DFT results

formula & symmetry & system & functional & result \\
\hline
SrBi₂O₄ & No. 12 & Sn(Bi) defect & the study of a defect in DD-RSH-CAM (with r2SCAN+rVV10's lattice and size correction) & defect's donor level by DD-RSH-CAM, below the conduction-band bottom 2.09 eV; defect's acceptor level by DD-RSH-CAM, above the valence-band top 2.72 eV; defect's deepest level by DD-RSH-CAM, from the nearer band edge 2.09 eV \\
hexagonal Pd₂Si & - & - & r²SCAN & shear modulus 53 GPa; Young's modulus 146 GPa \\